optB88-vdW//rev-vdW-DF2 gives the reaction CCHCHC* → 2 CHC* on Al/Ir-terminated IrAl(110) (remark: not checked against measurements) a reaction energy (each species adsorbed separately) of 0.69 eV.